Computed values

rev-vdW-DF2//r2SCAN+rVV10 predicts that the reaction Ge2H6(g) + H* → GeH3* + GeH4(g) (exchange with a surface group; the molecule's Ge atom gives one of its own H atoms to the leaving group, and takes the surface's) at a surface Si atom on hydrogen-passivated silicon (001) 2×1 surface at +3.0% strain parallel to the surface (2.51 nm² simulation cell) (remark: not checked against measurements) has an adsorption energy before reaction (negative if bound) of -0.38 eV, a reaction energy (from the separated reactants to the separated products) of -0.17 eV, a reaction energy (from the separated reactants to the adsorbed products, before desorption) of -0.32 eV and a desorption energy of the gaseous product of 0.15 eV.

ωB97M-V//r2SCAN+rVV10 predicts that the etch step (*O)Si(CH3)3 + H2O(g) → (*O)Si(CH3)2(OH) + CH4(g) (H2O replacing CH3) on SiO₂(101) (α-cristobalite) with a trimethylsilyl (TMS) coverage of 2.4 nm⁻², bound through O, and an OH coverage of 2.4 nm⁻² (in-plane supercell area: 1.63 nm2) (remark: not checked against measurements) has an adsorption energy before reaction (negative if bound) of -0.75 eV, a reaction energy (from the separated reactants to the separated products) of -1.55 eV and a reaction energy (from the separated reactants to the adsorbed products, before desorption) of -1.52 eV.